MeOH adsorbed on 4H-SiC(000-1), with one H on each top C atom, coverage 1.02 per nm², intact by r2SCAN+rVV10 => closest nonbonded H···H contact between adsorbate and surface 2.05 angstrom, maximum adsorption-induced O–H bond length change 0.003 angstrom, maximum adsorption-induced C–O bond length change -0.002 angstrom, maximum adsorption-induced C–H bond length change 0.002 angstrom